Simulation summary

At the r2SCAN level, V3W3Cr2 (Immm) shows a V 3d projected DOS at the Fermi level (states/eV per V atom) of 0.64, a W 5d projected DOS at the Fermi level (states/eV per W atom) of 0.29 and a Cr 3d projected DOS at the Fermi level (states/eV per Cr atom) of 0.49.
According to r2SCAN, SrMg3In (P2_1/m) has a Sr 4d projected DOS at the Fermi level (states/eV per Sr atom) of 0.72, an In 5s projected DOS at the Fermi level (states/eV per In atom) of 0.028 and an In 5p projected DOS at the Fermi level (states/eV per In atom) of 0.68.
At the r2SCAN+rVV10 level, LaSn2Bi2 (Cmcm) shows a La 5d projected DOS at the Fermi level (states/eV per La atom) of 0.46, a La 4f projected DOS at the Fermi level (states/eV per La atom) of 0.16, a Sn 5s projected DOS at the Fermi level (states/eV per Sn atom) of 0.088, a Sn 5p projected DOS at the Fermi level (states/eV per Sn atom) of 0.48, a Bi 6s projected DOS at the Fermi level (states/eV per Bi atom) of 0.030 and a Bi 6p projected DOS at the Fermi level (states/eV per Bi atom) of 0.45.
According to r2SCAN, BaAu3In (Cmcm) has a Ba 5d projected DOS at the Fermi level (states/eV per Ba atom) of 0.48, an Au 5d projected DOS at the Fermi level (states/eV per Au atom) of 0.051, an In 5s projected DOS at the Fermi level (states/eV per In atom) of 0.088 and an In 5p projected DOS at the Fermi level (states/eV per In atom) of 0.55.
At the r2SCAN level, TaFeCoAl (F-43m) shows a Ta 5d projected DOS at the Fermi level (states/eV per Ta atom) of 0.22, a Fe 3d projected DOS at the Fermi level (states/eV per Fe atom) of 0.30, a Co 3d projected DOS at the Fermi level (states/eV per Co atom) of 0.28 and an Al 3p projected DOS at the Fermi level (states/eV per Al atom) of 0.14.
According to r2SCAN, Pd7AgAs2 (I4/mmm) has a Pd 4d projected DOS at the Fermi level (states/eV per Pd atom) of 0.33, an Ag 4d projected DOS at the Fermi level (states/eV per Ag atom) of 0.11, an As 4s projected DOS at the Fermi level (states/eV per As atom) of 0.064 and an As 4p projected DOS at the Fermi level (states/eV per As atom) of 0.56.
According to r2SCAN, Ca3RuGa3Ge2 (P-62m) has a Ca 3d projected DOS at the Fermi level (states/eV per Ca atom) of 0.38, a Ru 4d projected DOS at the Fermi level (states/eV per Ru atom) of 1.23, a Ga 4s projected DOS at the Fermi level (states/eV per Ga atom) of 0.072, a Ga 4p projected DOS at the Fermi level (states/eV per Ga atom) of 0.54, a Ge 4s projected DOS at the Fermi level (states/eV per Ge atom) of 0.025 and a Ge 4p projected DOS at the Fermi level (states/eV per Ge atom) of 0.42.
According to r2SCAN+rVV10, Ba2CaAu3Bi4 (P-4m2) has a Ba 5d projected DOS at the Fermi level (states/eV per Ba atom) of 0.12, a Ca 3d projected DOS at the Fermi level (states/eV per Ca atom) of 0.051, an Au 5d projected DOS at the Fermi level (states/eV per Au atom) of 0.047, a Bi 6s projected DOS at the Fermi level (states/eV per Bi atom) of 0.019 and a Bi 6p projected DOS at the Fermi level (states/eV per Bi atom) of 0.20.